crystal & space group & case & functional & remark & result \\
\hline
bare Pd(111) & - & reaction N2H4 → NH2* + NH2* (dissociative adsorption), 1.05 nm² cell & rev-vdW-DF2//r2SCAN+rVV10 & r2SCAN+rVV10 missed its lab check on barriers; its electronic state is in doubt & activation barrier (from the adsorbed state) 0.86 eV; transition-state energy (relative to the separated reactants) -0.38 eV; reverse barrier 1.59 eV \\
amorphous gallium-zinc oxide (1:2 Ga:Zn) & - & O atom (bonded to 2 Ga and 1 Zn; 3.44 Å from the defect) at an O vacancy holding one H (charge +1; as H on metal; the missing O was bonded to 4 Zn; nearest metals Zn at 1.7 Å, Zn at 1.9 Å, Zn at 2.1 Å, Zn at 2.4 Å and Zn at 3.4 Å) & LAK on r2SCAN geometries & such values missed their lab check; a learned potential made the glass; the sign means little, as η is near 1 & quadrupole coupling C_Q of ¹⁷O 4.07 MHz \\
4H-SiC & P6$_{3}$mc, no. 186 & vacancy–B complex (V$_\text{Si}$–B$_\text{C}$), hk pair with h on the Si sublattice and k on the C sublattice, net magnetic moment 2 μB when the charge is -1 and 1 μB when it is -2 & DD-r2SCAN & the same atoms are lower as another defect & transition level above valence band (-1/-2) 2.55 eV; transition level below conduction band (-1/-2) 0.95 eV \\
gas-phase dissociation YCl3(NMe3)⁺ (in loosely held pieces) → YCl2(NMe3)⁺ + Cl & - & - & ωB97M-V//ωB97X-D3(BJ) & not checked against measurements & dissociation energy at 0 K 2.13 eV \\
the gas-phase protolysis GaH(C2H5)2 + H2 → GaH2(C2H5) + C2H6 & - & - & PBE0-D3(BJ)//ωB97X-D3(BJ) & - & reaction enthalpy at 298 K -31.5 kJ/mol \\
amorphous multicomponent oxide with In, Ga and Zn cations in a mole ratio of 1:3:2 & - & O atom (bonded to 2 In and 2 Ga; 3.88 Å from the defect) at an O vacancy with one H 2.5 Å away (charge -1; as H on metal; the missing O was bonded to 2 In, 1 Ga and 1 Zn; the metals nearest to the vacant site are In at 1.8 Å, In at 1.9 Å, Ga at 2.3 Å, Zn at 2.5 Å and Zn at 3.7 Å) & r²SCAN & such values missed their lab check; a learned potential made the glass; metals trap two of the electrons, and in HSE06 such forms are almost never as stable as charge +1; the sign means little, as η is near 1 & quadrupole coupling C_Q of ¹⁷O -1.97 MHz; field-gradient asymmetry η 0.96 \\
Ta_Sn-doped Zn$_{2}$SnO$_{4}$ (P$_{4122}$) at 25% site fraction, 3.1×10²¹ Ta/cm³ & - & periodic charge-neutral doping, pristine r2SCAN lattice constants, SOC not included & HSE06 on r2SCAN geometries & not checked against measurements; one dopant per cell can't show mixed charge states & number of free electrons per dopant 1 \\
adsorbed Ni atom on an isolated WSe$_{2}$ monolayer (2H polytype) with both in-plane lattice constants expanded by 4% & - & - & HSE & the same atoms are lower as another defect; not checked against measurements & binding energy of the free neutral atom to the sheet (positive if bound) 1.54 eV \\